Relaxed structures from a DFT study of the reaction AlH3(N(CH3)3)* → AlH2(N(CH3)3)* + H* on Al-terminated γ-TiAl(110) precovered with 3.7 N(CH3)2 per nm²

They can include metastable forms and reference structures, such as a clean host or a free molecule. Learned potentials proposed many of the starting structures, and made any amorphous part.

A slab (Al48C10H30N5Ti36), relaxed in rev-vdW-DF2 with the first 48 atoms held:
129
Lattice="12.1905 0 0 -4.0635 11.2331 0 0 0 27.5" pbc="T T F"
Al 0 1.404 6
Al 4.064 1.404 6
Al 8.127 1.404 6
Al 0 4.212 6
Al 4.064 4.212 6
Al 8.127 4.212 6
Al 0 7.021 6
Al 4.064 7.021 6
Al 8.127 7.021 6
Al 0 9.829 6
Al 4.064 9.829 6
Al 8.127 9.829 6
Ti 2.032 0 7.404
Ti 6.095 0 7.404
Ti 10.159 0 7.404
Ti 2.032 2.808 7.404
Ti 6.095 2.808 7.404
Ti 10.159 2.808 7.404
Ti -2.032 5.617 7.404
Ti 2.032 5.617 7.404
Ti 6.095 5.617 7.404
Ti -2.032 8.425 7.404
Ti 2.032 8.425 7.404
Ti 6.095 8.425 7.404
Al 0 1.404 8.808
Al 4.064 1.404 8.808
Al 8.127 1.404 8.808
Al 0 4.212 8.808
Al 4.064 4.212 8.808
Al 8.127 4.212 8.808
Al 0 7.021 8.808
Al 4.064 7.021 8.808
Al 8.127 7.021 8.808
Al 0 9.829 8.808
Al 4.064 9.829 8.808
Al 8.127 9.829 8.808
Ti 2.032 0 10.212
Ti 6.095 0 10.212
Ti 10.159 0 10.212
Ti 2.032 2.808 10.212
Ti 6.095 2.808 10.212
Ti 10.159 2.808 10.212
Ti -2.032 5.617 10.212
Ti 2.032 5.617 10.212
Ti 6.095 5.617 10.212
Ti -2.032 8.425 10.212
Ti 2.032 8.425 10.212
Ti 6.095 8.425 10.212
Al 4.097 1.432 11.618
Al 8.107 1.395 11.628
Al 0.004 4.171 11.624
Al 4.062 4.211 11.634
Al 8.131 4.228 11.618
Al -0.004 7.004 11.575
Al 4.046 7.047 11.639
Al 8.145 7.037 11.636
Al 0.003 9.846 11.592
Al 4.031 9.796 11.632
Al -0.013 1.371 11.665
Al 8.149 9.858 11.656
Ti -1.98 5.608 12.919
Ti 2.185 0.008 12.999
Ti 10.098 2.779 13.046
Ti 2.019 5.606 13.032
Ti 6.05 5.638 12.966
Ti -1.991 8.447 13.042
Ti 1.874 8.439 12.972
Ti 6.2 8.462 13.005
Ti 5.934 11.196 13.021
Ti 2.012 2.768 13.055
Ti 6.179 2.832 13.054
Ti 2.032 11.225 13.084
Al 4.139 1.456 14.335
Al -0.034 4.185 14.341
Al 4.08 4.21 14.341
Al -0.027 6.972 14.281
Al -0.106 1.418 14.449
Al 8.19 4.27 14.433
Al 4.066 6.986 14.407
Al 8.149 7.046 14.447
Al 3.954 9.758 14.464
Al 8.221 9.836 14.47
Al 8.147 1.409 14.702
Al 0.006 9.833 14.728
N 0.041 0.043 15.893
N 8.195 5.649 15.923
N 3.962 8.31 15.912
H 2.136 0.309 16.088
H 1.857 8.132 16.121
H 6.088 5.644 16.194
H -1.89 5.709 16.205
H 6.053 8.417 16.275
H 6.084 11.086 16.293
N 8.172 1.462 16.552
H -0.728 7.736 16.636
N -0.095 9.745 16.584
C 1.251 0.207 16.722
H 9.588 3.006 16.712
C 2.755 8.118 16.746
C 7.003 5.581 16.798
C 9.38 5.793 16.799
C 5.11 8.361 16.838
H 2.784 11.087 16.78
C 7.036 11.148 16.833
H 4.569 0.498 16.97
C 8.905 2.415 17.344
H 9.367 6.78 17.294
H 2.809 7.149 17.275
C -0.53 8.582 17.315
C 7.414 0.572 17.392
H 1.158 1.108 17.357
H 6.981 4.633 17.363
H -2.682 10.563 17.379
H 11.073 0.788 17.503
H 7.02 6.412 17.523
H 5.12 7.463 17.477
H 2.673 8.92 17.5
H 5.028 9.24 17.498
H 7.17 10.248 17.46
C 0.201 10.817 17.505
H 9.389 5.021 17.583
H 8.231 3.108 17.891
H -1.472 8.767 17.88
H 6.686 1.12 18.026
H 8.07 0.003 18.09
H 9.517 1.917 18.126
H 0.225 8.252 18.062
H -0.671 11.07 18.145
H 1.022 10.545 18.201
